PBEsol gives Li2ReSe3 in #167 a density of states within about 0.4 eV of the Fermi level of 0.508 states/eV per atom.
r²SCAN+rVV10 gives TiNiPt2AlGa in #25 (100% unlike-species pairs, Pmm2 ordering) a density of states within about 0.4 eV of the Fermi level of 0.619 states/eV per atom.
r²SCAN gives FeIr3 in #221 ([001] axis strained uniaxially by -1.6%) a density of states within about 0.4 eV of the Fermi level of 0.920 states/eV per atom, a largest spin moment on one atom of 3.186 μB, an energy relative to the unstrained cell of 3.338 meV/atom and a uniaxial stress, positive in tension of -4.749 GPa.
PBEsol predicts that PdNi6Cu2In3 in #156 has a density of states within about 0.4 eV of the Fermi level of 0.849 states/eV per atom.
r²SCAN predicts that Ti6Fe2Co3Ir in #107 (-4.5% equibiaxial strain in (110), other strain components zero) has a density of states within about 0.4 eV of the Fermi level of 0.562 states/eV per atom, a spin polarisation near the Fermi level of 58.36 % and a largest spin moment on one atom of 1.343 μB.
PBEsol gives Ir2Pb in #62 (using the Ir2Sn cell parameters) a density of states within about 0.4 eV of the Fermi level of 0.583 states/eV per atom, a shear modulus (Hill average) of 79.45 GPa, a Young's modulus (Hill average) of 218.2 GPa, a Poisson's ratio (Hill average) of 0.373, a longitudinal speed of sound in a polycrystal of 4.364 km/s and a transverse speed of sound in a polycrystal of 1.961 km/s.
r²SCAN predicts that MnNi5Zn6 in #71 has a density of states within about 0.4 eV of the Fermi level of 0.381 states/eV per atom, a spin polarisation near the Fermi level of -12.89 %, a shear modulus (Hill average) of 60.41 GPa, a Young's modulus (Hill average) of 160.1 GPa, a largest spin moment on one atom of 3.770 μB and a Poisson's ratio (Hill average) of 0.325.
HSE03+SOC predicts that Ru2In3Pb in #53 has a density of states within about 0.4 eV of the Fermi level of 0.474 states/eV per atom.
revTPSS gives Zr3Sc3Rh4In6 in #38 (at 16 GPa) a density of states within about 0.4 eV of the Fermi level of 0.544 states/eV per atom.
r²SCAN gives V2CrMo3Mn6 in #107 (at 6 GPa) a density of states within about 0.4 eV of the Fermi level of 0.960 states/eV per atom.
r²SCAN predicts that YSc3Sb3Te in Immm (Immm order with 42% unlike pairs) has a density of states within about 0.4 eV of the Fermi level of 0.342 states/eV per atom and an energy relative to the Amm2 order of -0.050 meV/atom.
LAK gives GeSeS in #127 a density of states within about 0.4 eV of the Fermi level of 0.055 states/eV per atom.
PBEsol gives U3O8 (triuranium octoxide) in #162 (shear strain of +3.6% between the [1-100] and [11-20] directions) (remark: doubtful) a density of states within about 0.4 eV of the Fermi level of 1.005 states/eV per atom and a spin polarisation near the Fermi level of 62.65 %.
r²SCAN gives SrPtSbAs in #8 a density of states within about 0.4 eV of the Fermi level of 0.313 states/eV per atom.
PBEsol predicts that NiIrGe2 in #14 (-2.25% equibiaxial strain in (001), other strain components zero) has a density of states within about 0.4 eV of the Fermi level of 0.321 states/eV per atom, an energy relative to the unstrained cell of 18.26 meV/atom and a mean in-plane stress, positive in tension of -9.441 GPa.
MS-PBEl gives TaOsP in #62 a density of states within about 0.4 eV of the Fermi level of 0.363 states/eV per atom.